At the r2SCAN+rVV10 level, Na3VOS3 in R3m shows a mass per unit volume of 2.47 g/cm³, a decomposition energy (negative if stable) of 48 meV atom⁻¹ and a crystal binding energy relative to isolated atoms of 4.07 eV atom⁻¹. At the r2SCAN+rVV10 level, TlSe-type indium monotelluride shows a −ε_1/ε_2 at 532 nm of 0.00, a reflectivity R(λ = 532 nm) of 47 %, a daylight transmittance at a film thickness of 10 nm of 26 % and a polarization-dependent reflectance difference (532 nm) of 3 points.